DFT results

trigonal ordered In<sub>0.25</sub>Ga<sub>0.5</sub>Al<sub>0.25</sub>Te [P3m1] by r2SCAN+rVV10 => modulus of rigidity (G) 16 GPa, Young's modulus (Y) 39 GPa
Magnéli phase Ti<sub>8</sub>O<sub>15</sub> by r2SCAN+U => magnetic moment 0.00 μB/atom
rhombohedral ordered CaTe<sub>0.5</sub>Se<sub>0.5</sub> [R-3m] by the study of doping limits (r2SCAN+rVV10, against HSE06's band edges) => p-type Fermi-level pinning energy above the valence-band maximum -0.63 eV, n-type dopability limit below the conduction-band minimum (CBM) -1.18 eV, max(n-type doping limit below CBM, p-type doping limit above VBM) -0.63 eV
tetragonal Zn<sub>3</sub>WO<sub>6</sub> [I-42m] by an estimate of the branch point (r2SCAN+rVV10) (remark: by a rule for s and p bands) => branch-point energy relative to the valence band maximum 1.82 eV
monoclinic Y<sub>4</sub>Ga<sub>2</sub>O<sub>9</sub> [P2<sub>1</sub>/c] by r²SCAN => E<sub>form</sub> -3.28 eV per atom
tetragonal CsIn<sub>2</sub>GaSb<sub>2</sub>Te<sub>2</sub> [I-4m2] by r2SCAN+rVV10 => modulus of rigidity (G) 18 GPa, Young's modulus (Y) 45 GPa
hexagonal KTi3Sn2Sb3 [P6/mmm] by r2SCAN+rVV10 => modulus of rigidity (G) 12 GPa, Young's modulus (Y) 33 GPa
ZnAl [R-3m] by r²SCAN => E<sub>form</sub> 0.03 eV per atom
rhombohedral Zr<sub>4</sub>Au<sub>2</sub>C<sub>3</sub> [R-3m], (0001) surface plane by r²SCAN => work function Φ 3.52 eV
monoclinic BeAl<sub>2</sub>Si<sub>34</sub>C<sub>36</sub> [Cm] by r²SCAN => electronic part of the relative permittivity at the r²SCAN level 6.67
rhombohedral KOsF<sub>6</sub> [R-3] by r2SCAN+rVV10 => calculated density 5.11 g/cm³, E<sub>compound</sub> − E<sub>competing</sub> phases -148 meV atom⁻¹, cohesive energy per atom 4.28 eV per atom
tetragonal Ag<sub>5</sub>BiF<sub>8</sub> [I-4m2] by HSE06 => theoretical E<sub>g</sub> 3.06 eV
orthorhombic TiMnCo [Cmcm], (113) surface plane by r²SCAN => E<sub>surf</sub> 2.37 J/m^2
orthorhombic LiAl<sub>4</sub>Sb<sub>4</sub>I [Pmn2<sub>1</sub>] by r2SCAN+rVV10 => E<sub>form</sub> -0.40 eV per atom
tetragonal YPO<sub>4</sub>, (310) surface plane by r²SCAN => E<sub>surf</sub> 0.94 J/m^2
monoclinic ordered Mg<sub>0.75</sub>Zn<sub>1.25</sub>PtO<sub>4</sub> [P2], (10-2) surface plane by r²SCAN (remark: may be polar) => E<sub>surf</sub> 1.86 J/m^2
MnTa3S6 [P63/mcm] by r2SCAN+rVV10 => calculated density 7.29 g/cm³, E<sub>compound</sub> − E<sub>competing</sub> phases -8 meV atom⁻¹, cohesive energy per atom 5.99 eV per atom, N(E<sub>F</sub>) 0.27 per eV per atom
monoclinic CoAl<sub>3</sub>O<sub>6</sub> [Cm], (100) surface plane, nonmagnetic calculation by r²SCAN => E<sub>surf</sub> 1.02 J/m^2
rhombohedral GaCrO<sub>3</sub> [R-3] by HSE06 => largest local moment 2.44 μB, saturation magnetisation μ_0M_s 0.00 T, energetic preference for ferromagnetism over the lowest-lying alternative ordering -40 meV per magnetic atom
tetragonal Pb<sub>2</sub>ZrO<sub>4</sub> [P4<sub>2</sub>/mbc] by HSE06 => theoretical direct band gap 3.35 eV
cubic Zr<sub>4</sub>As<sub>3</sub> [I-43d] by r²SCAN => incompressibility 135 GPa
rhombohedral W<sub>2</sub>Be<sub>17</sub> [R-3m] by r2SCAN+rVV10 => incompressibility 157 GPa
orthorhombic Ba<sub>39</sub>TcBi<sub>16</sub>O<sub>16</sub> [Fmm2] by r2SCAN+rVV10 => calculated density 6.21 g/cm³, E<sub>compound</sub> − E<sub>competing</sub> phases 91 meV atom⁻¹, cohesive energy per atom 4.36 eV per atom, N(E<sub>F</sub>) 0.00 per eV per atom
tetragonal Li<sub>2</sub>BiCu<sub>4</sub>O<sub>8</sub> [I4/mmm] by r²SCAN => largest local moment 0.46 μB, saturation magnetisation μ_0M_s 0.00 T, magnitude of the spin polarisation of the Fermi-level density of states 0.00 %, energetic preference for ferromagnetism over the lowest-lying alternative ordering -20 meV per magnetic atom
Pd2HfGa [P63/mmc], (20-21) surface by GGA-PBEsol => work function Φ 4.29 eV
rhombohedral Cd<sub>2</sub>Fe<sub>3</sub>RhO<sub>8</sub> [R-3m] by r2SCAN+U => OER overpotential 0.75 V, Gibbs free energy change for converting adsorbed OH to adsorbed O 1.98 eV, OH adsorption free energy 1.10 eV
monoclinic Sc<sub>3</sub>V<sub>11</sub>C<sub>12</sub> [C2/m] by r²SCAN => incompressibility 237 GPa
CsSc2S3 [P-3m1] by r2SCAN+rVV10 => calculated density 3.91 g/cm³, E<sub>compound</sub> − E<sub>competing</sub> phases 7 meV atom⁻¹, cohesive energy per atom 5.13 eV per atom, N(E<sub>F</sub>) 0.29 per eV per atom
tetragonal Mg<sub>2</sub>Ni<sub>2</sub>Al [I4/mmm] by r²SCAN => incompressibility 83 GPa
monoclinic Na<sub>2</sub>Y<sub>4</sub>SnSe<sub>2</sub>S<sub>6</sub> [C2/m] by HSE06 => theoretical E<sub>g</sub> 2.21 eV
Pr7AuV4O16(AsO4)4 [I-42m] by r²SCAN (remark: 4f levels left out) => theoretical E<sub>g</sub> 1.64 eV
CdAs2 [I4122] by r²SCAN => magnetic moment 0.00 μB/atom